Simulation summary

- cubic GaN, under biaxial strain of +2.4% in the (110) plane: GW (G0W0@PBE) theoretical bandgap 2.40 eV [expt.: unstrained GaN (sphalerite, F-43m): band gap 3.27 eV]
- TiO2 (titanium oxide) (No. 152), in the SnO2 lattice: LDA theoretical bandgap 3.50 eV [expt.: unstrained TiO2 (phase not stated): band gap 3.1 eV (298 K)]
- EuMnO2 (europium manganese oxide) (No. 166), under biaxial strain of +2% in the (0001) plane: r²SCAN (remark: not the ground state) theoretical bandgap 0.00 eV
- Nb-W-Mo compound NbWMo (No. 156), at 6 GPa: PW91 theoretical bandgap 0.00 eV
- Cs2PdI6 (cesium palladium iodide) (No. 139): HSE06@PBE theoretical bandgap 1.26 eV
- ZnSnSSe (No. 156): LDA theoretical bandgap 0.42 eV
- Ru-Co-Cu compound RuCo2Cu (No. 12), [010] axis strained uniaxially by +3.6%: LDA (remark: not the ground state) theoretical bandgap 0.00 eV
- GaAl2As3 (Imm2): optB88-vdW theoretical bandgap 1.36 eV
- Zn4S2SeTe (No. 25), under biaxial strain of -1% in the (010) plane: GGA-PBE theoretical bandgap 1.20 eV
- MgZnSc4Se8 (magnesium zinc scandium selenide) (No. 216): PBE+U theoretical bandgap 0.56 eV
- Sr2RuZrO6 (P4/mmm), at 8 GPa: vdW-DF-cx theoretical bandgap 0.00 eV
- Pb3HfTi2S9 (lead hafnium titanium sulfide) (No. 65): r²SCAN theoretical bandgap 0.29 eV